First-principles data

tetragonal Pd₅TlSe (space group P4/mmm) by GGA-PBE -> density of states within about 0.2 eV of the Fermi level 0.455 states/eV per atom
MnRuCo2Pt2Ni2 (space group P4/mmm), -1.2% biaxial strain in the (001) plane by r²SCAN -> density of states within about 0.4 eV of the Fermi level 0.743 states/eV per atom, spin polarisation near the Fermi level -15.65 %, largest spin moment on one atom 3.675 μB, energy relative to the unstrained cell 2.909 meV/atom, mean in-plane stress, positive in tension -3.143 GPa
orthorhombic CoCu₃ (space group Cmmm) by BLYP (remark: doubtful: it includes the strain energy of another functional's geometry) -> formation energy 0.2 eV/atom
rhombohedral Li₂TaNbS₆ (space group R3) by MACE-MPA-0 (machine-learned potential) -> elastic constant C11 55.74 GPa, elastic constant C12 39.47 GPa, elastic constant C13 25.64 GPa, elastic constant C33 86.54 GPa, elastic constant C44 -21.33 GPa
monoclinic Ga₄Sb₃Bi (space group Cc) by PW91 (remark: doubtful: it includes the strain energy of another functional's geometry) -> formation energy -0.1 eV/atom
monoclinic HfZrO₄ (space group P2₁), (010) in-plane biaxial strain of -1.5% by MACE-MPA-0 (machine-learned potential) -> energy relative to the unstrained cell 7.268 meV/atom, mean in-plane stress, positive in tension -6.888 GPa
Ta2W2MoN5 (space group C2), at 2 GPa by GGA-PBEsol -> longest distance from N to its first shell of neighbours 2.216 Å, change in volume -0.511 %
trigonal SnGe (space group P3m1) by r²SCAN -> bulk modulus 52 GPa
rhombohedral Rb₂Ni₃MnF₁₂ (space group R-3m) by r²SCAN -> magnetic moment 0.5 μB/atom
trigonal AsAl₃B₂N₆ (space group P3m1) by PET-MAD-S 1.6 (machine-learned potential) -> formation energy -0.8 eV/atom
hexagonal Ca₃TiCBi₂ (space group P-6m2) by GGA-PBE -> density of states within about 0.4 eV of the Fermi level 0.688 states/eV per atom
orthorhombic CuSiO₃ (space group Pmn2₁), pressure: 1.5 GPa by PBE+D3(BJ) -> longest distance from Cu to its first shell of neighbours 1.857 Å, change in volume -4.211 %
tetragonal Sr₂SnPbO₆ (space group P4/mmm) by r²SCAN (remark: doubtful: so small a gap may close between the k-points) -> calculated band gap 0.1 eV
TaSi3Ge4 (space group P-43m) by PET-OMat-S (machine-learned potential) -> shear modulus (Hill average) 26.95 GPa, Young's modulus (Hill average) 71.44 GPa, elastic constant C11 95.79 GPa, elastic constant C12 54.47 GPa, elastic constant C44 32.19 GPa, Poisson's ratio (Hill average) 0.326
wurtzite GaSb by PW91 -> volume 30 Å³/atom
Ge2CO6 (space group C222) by GGA-PBE -> electron effective mass 0.48 m_e